Calculated properties

According to MACE-MPA-0+D3(BJ) (machine-learned potential), RbGaAsH in P6₃mc, no. 186 has an elastic constant C44 of 22.36 GPa, a Poisson's ratio (Hill average) of 0.246, a longitudinal speed of sound in a polycrystal of 3.784 km/s, a transverse speed of sound in a polycrystal of 2.197 km/s and an elastic Debye temperature of 256.1 K.
At the PET-OMat-S (machine-learned potential) level, AgCo4 in I4/m shows an elastic constant C44 of 94.88 GPa, a Poisson's ratio (Hill average) of 0.334, a longitudinal speed of sound in a polycrystal of 5.067 km/s, a transverse speed of sound in a polycrystal of 2.528 km/s and an elastic Debye temperature of 366.2 K.
According to MACE-MPA-0 (machine-learned potential), Mn₆SSeTe₄ in P3m1, no. 156 has an elastic constant C44 of 11.18 GPa, a Poisson's ratio (Hill average) of 0.343, a longitudinal speed of sound in a polycrystal of 3.579 km/s, a transverse speed of sound in a polycrystal of 1.750 km/s and an elastic Debye temperature of 188.0 K.
At the PET-OMAD-S (machine-learned potential) level, Hf5Sb4 in I4/m shows an elastic constant C44 of 45.25 GPa, a Poisson's ratio (Hill average) of 0.280, a longitudinal speed of sound in a polycrystal of 2.978 km/s, a transverse speed of sound in a polycrystal of 1.647 km/s and an elastic Debye temperature of 189.4 K.
At the PET-MAD-S 1.6 (machine-learned potential) level, ScInAl₂N₄ in P4/mmm, no. 123 shows an elastic constant C44 of 204.2 GPa, a Poisson's ratio (Hill average) of 0.202, a longitudinal speed of sound in a polycrystal of 8.953 km/s, a transverse speed of sound in a polycrystal of 5.470 km/s and an elastic Debye temperature of 826.2 K.
At the PET-MAD-S 1.6 (machine-learned potential) level, LiAg₂InCl₆ in R3, no. 146 shows an elastic constant C44 of 9.13 GPa, a Poisson's ratio (Hill average) of 0.349, a longitudinal speed of sound in a polycrystal of 3.319 km/s, a transverse speed of sound in a polycrystal of 1.598 km/s and an elastic Debye temperature of 188.7 K.
According to PET-OMat-S (machine-learned potential), Ga₄AlP₅ in I4̄m2, no. 119 has an elastic constant C44 of 62.13 GPa, a Poisson's ratio (Hill average) of 0.235, a Vickers hardness (empirical estimate) of 7.408 GPa, a longitudinal speed of sound in a polycrystal of 6.218 km/s, a transverse speed of sound in a polycrystal of 3.658 km/s and an elastic Debye temperature of 438.4 K.
According to EAM (force field), Ta₈W in I4/mmm, no. 139 has an elastic constant C44 of 90.00 GPa, a Poisson's ratio (Hill average) of 0.337, a longitudinal speed of sound in a polycrystal of 4.202 km/s, a transverse speed of sound in a polycrystal of 2.082 km/s and an elastic Debye temperature of 266.9 K.